| formula | symmetry | case | method | remark | result |
|---|---|---|---|---|---|
| ordered Hf₀.₅Zr₀.₅O₂ | Pc | iron-for-hafnium substitution, polar orthorhombic phase, Hf and Zr in alternate (001) planes, charge 0, spin 3, about C1 symmetry, nucleus: Fe with 6 O at 2.03 to 2.09 Å, part of the defect and with the most spin | r2SCAN on HSE06 geometries | transition-metal guests' couplings missed their lab check; a lower, rearranged state exists; the orbital term is left out, and may be large | isotropic ⁵⁷Fe hyperfine coupling constant A_iso -14.6 MHz; ⁵⁷Fe dipolar hyperfine parameter A_dip (A∥ = A_iso + 2A_dip) 0.10 MHz |
| a-SiO₂ slab with 4.1 surface OH per nm² | - | reaction [C2H3O2]* + AlMe2(OiPr) → Me* + [C2H3O2]AlMe(OiPr) (AlMe2(OiPr) = isopropoxodimethylaluminium) at a full inhibitor layer of acetic acid (bound by AcOH + OH* → C2H3O2* + H2O; 3.4 per nm²), surface cell area 1.45 nm² | HSE06-D3(BJ)//r2SCAN+rVV10 | not checked against measurements; an unconfirmed saddle; one patch of a glass that a learned potential made; the slab has a lower form | transition-state energy referenced to the reactants at infinite separation 0.29 eV; activation barrier relative to the adsorbed state 1.73 eV |
| O-vacancy defect with H and F added, near the a-SiO₂/a-InGaZnO₄ heterointerface | - | 5.6 Å into the a-SiO₂ from interface 1 | r2SCAN | one site in one model; one charge is only metastable; the same calculation in HSE06 missed its lab check | E(+2/0) − EV, with EV of amorphous InGaZnO₄ 2.77 eV |
| aqueous cleavage of the Si-O bond of Si(OSi(OH)3)(OH)2-OSi(OH)3 (a cluster model of SiO2) by water | - | model with 3 extra explicit waters, reacting associatively in pure water | r2SCAN-D4/SMD//B3LYP-D4 | this method missed its lab check; in ωB97M-V/SMD it lies below a neighboring minimum, so is no barrier from that side; a structure keeps a stray imaginary mode | G_rel of the 3rd TS (Si-O bond-breaking step, T = 25 °C, zero at isolated reactants) 63.7 kJ/mol |
| Ru(0001) surface, no adsorbates or surface termination groups | - | reaction OMe* → O* + CH3* (ligand's decomposition on a metal; following MeOH → OMe* + H), 1.01 nm² supercell | transition-state theory on rev-vdW-DF2//r2SCAN+rVV10 | - | log₁₀ of the first-order rate constant for barrier crossing at 100 °C, in s⁻¹ -3.1; log₁₀ of the first-order rate constant for barrier crossing at 200 °C, in s⁻¹ 0.3; log₁₀ of the first-order rate constant for barrier crossing at 300 °C, in s⁻¹ 2.5; log₁₀ of the first-order rate constant for barrier crossing at 400 °C, in s⁻¹ 4.1 |
| gas-phase reaction HfCpCl3 + Si(CH3)(OSiH3)3 → Hf(CH3)Cl3 + Si(OSiH3)3(cyclo[CHCHCHCHCH]) | - | second reactant: a molecular model of a methyl; surface modeled: a low-k organosilicate | r2SCAN-D4//ωB97X-D3(BJ) | not checked against measurements; another of the model's groups binds in the highest saddle, which may lie too low; part of the path wasn't followed, so the barrier may be higher | activation enthalpy ΔH‡ at 298 K for the singlet pathway from isolated reactants 222.1 kJ/mol |
| alpha-aluminium oxide | - | silicon-for-oxygen substitution, 1E20 defects/cm3 of charge +4, Si shifted off its lattice site (interstitial-like, adjacent vacancy), no phonon scattering by carriers, direction-averaged | r2SCAN + T-matrix and Boltzmann transport | this method missed its lab check on dopants that give free carriers; the defect's scattering is probably a little low | 300 K lattice thermal conductivity with phonon MFPs boundary-limited to 20 nm 9.29 W m⁻¹ K⁻¹; 300 K lattice thermal conductivity with phonon MFPs boundary-limited to 100 nm 13.8 W m⁻¹ K⁻¹; 300 K lattice thermal conductivity with phonon MFPs boundary-limited to 1000 nm 20.3 W m⁻¹ K⁻¹ |
| interstitial Y in a-SiCN:H with 39 at.% H | - | net charge 0, mean of per-cell minimum-energy sites | HSE06 on r2SCAN geometries | not checked against measurements; the glass is a bond-switching model; the glass settled further in some cells | solution energy (atomic Y reference) -3.79 eV |
| aqueous cleavage of the Ge-O bond of GeH3-OH by H2O2 (keeping its O-O bond) | - | 3 additional explicit waters, etchant concentration 1 mol/L, associative mechanism, alternative to the lowest-energy path located | PBE0-D3(BJ)/SMD//B3LYP-D4 | this method missed its lab check; rough, as a constrained structure stands in for a saddle | ΔG‡ at 25 °C (maximum rise in G from the reactants or any prior minimum) 83.2 kJ/mol |
| adsorbate-free Ir (111) facet | - | O atom (in O3Ru; bonded to Ru, and to Ir of the surface; one of 2 alike) of reacted RuO4 (split into O3Ru (on Ir) and O (on Ir)), coverage 0.98 × 10¹⁴ cm⁻² | r2SCAN+rVV10 | other products may be lower | O-Ru bond distance 1.82 Å; O–Ir bond length to the surface 1.98 Å; vertical distance above the highest heavy atom of the adsorbate-free surface 2.1 Å |
| pentamolybdenum trisilicide | I4/mcm | molybdenum on the silicon site, Wyckoff position 4a of Si | RPBE + dilute-defect thermodynamics | not checked against measurements | effective defect formation energy in the stoichiometric compound at low temperature 1.90 eV |
| monoclinic HfO2 | P21/c | vacancy of O next to a vacancy of O, charge -3, spin 1/2, on the O site with 4 Hf at a mean 2.20 Å and the O site with 4 Hf at a mean 2.20 Å, about Ci symmetry, nucleus: Hf with 7 O at 2.06 to 2.26 Å, 3.37 Å from the atom with the most spin, mean of 2 alike | HSE06 | hardly checked against measurements for such a metal; the orbital term is left out, and may be large; the isotropic part lacks core polarization | hafnium-177 hyperfine interaction tensor eigenvalue closest to zero 10.8 MHz; principal component of A(¹⁷⁷Hf) with the second-largest magnitude 11.2 MHz; ¹⁷⁷Hf A-tensor eigenvalue of largest magnitude 11.5 MHz |